hexagonal GaN, Fe–Si complex (Fe_Ga–Si_Ga), charge +1, spin 5/2, about C1 symmetry
functional: hybrid DFT (HSE06)
total net spin on iron atoms: 4.14 electrons
total net spin on gallium atoms: 0.10 electrons
total net spin on nitrogen atoms: 0.75 electrons
total net spin on silicon atoms: 0.01 electrons